{"compound": "amorphous InGaZnO4", "system": "Ga atom (bonded to 5 O; 2.67 Å from the defect) at interstitial H (charge -1; as a hydroxyl; nearest metals Ga at 2.5 Å, Ga at 2.7 Å, In at 2.7 Å, Zn at 2.7 Å and Ga at 2.8 Å)", "method": "HSE06 on r2SCAN geometries", "remark": "such values missed their lab check; a learned potential made the glass; it may ionize in a larger cell; metals trap two of the electrons, and in HSE06 such forms are almost never as stable as charge +1; includes a lasting rearrangement of the glass", "⁷¹Ga quadrupolar coupling constant C_Q [MHz]": 12.1}